Simulation summary

formula & case & method & remark & result \\
\hline
the aqueous cleavage of the Ge-Ge bond of GeH(GeH3)F-GeH3 (a cluster model of germanium) by HF2⁻ & 3 further explicit waters, etchant at 1 mol/L, associative path & LC-ωPBE-D3(BJ)/SMD//B3LYP-D4 & this method missed its lab check; ωB97M-V's barriers for Ge and SiGe are far above those from measured etch rates & overall free-energy barrier ΔG‡ (25 °C, largest climb from the reactants or any earlier minimum) 155.0 kJ mol⁻¹; log₁₀(k_TST/s⁻¹) per bond (25 °C, [etchant] = 1 M) -14.4 \\
α-arsenic tritelluride & magnesium at an interstitial site & HSE06 & the guest may have taken a host atom's site & r_min(Mg–As), charge state q = 0 2.58 Å \\
a (100) superlattice of rutile TiO2 and SiO2 & 2 and 1 cation planes in turn, stress-free, space group Pnnm, the ideal rutile cell's axes & PBEsol & the same calculation in PBEsol on the r2SCAN+rVV10 structure missed its lab check & optical dielectric constant ε_opt (E ∥ a) 5.60; clamped-ion permittivity along the b axis 5.54; high-frequency dielectric constant along c 7.34 \\
Zr dopant on the Hf site at the 180° (010) domain wall in orthorhombic Pca2_1 HfO2 & with the tetragonal pattern kept and the polar layers in register, at +1% biaxial strain across the polar axis, charge 0, defect at (0, 0, 0) of the non-polar parent's cell, one defect per 53 Å² of wall, wall moving with oxygen staying in its cation tetrahedron & LDA on r2SCAN+rVV10 geometries & not checked against measurements & activation energy for the domain wall to step through the defect (easier direction) 0.211 eV; harder-direction activation barrier for a domain-wall step across the defect 0.241 eV; maximum cumulative energy rise as the domain wall passes the defect, easier direction 0.280 eV; overall barrier to wall passage through the defect, higher-barrier direction 0.283 eV; domain-wall propagation barrier in the absence of the defect, at equal wall area 0.255 eV \\